DFT results

[r²SCAN+rVV10] Pt₃Se₄S₂ [R3], neutral antisite sulfur on the selenium sublattice (site 1 of 2), 36-atom supercell, elemental reference states (remark: doubtful: it includes the strain energy of another functional's geometry): energy of formation = -0.11 eV
[SevenNet-0 (machine-learned potential)] NiAgIn4 [I422] (remark: without LO-TO splitting): maximum zone-center phonon frequency (no LO-TO splitting) = 146 cm^-1
[DFT-PBEsol] Zr-Ga compound Zr₂Ga [I4/mcm], (100)-oriented surface, slab thickness = 13.2 Å: density of states within about 0.2 eV of the Fermi energy = 0.964 states/eV per atom
[DFT-PBEsol] La2OSe2 [P21/c] (remark: doubtful): me* = 1.36 mₑ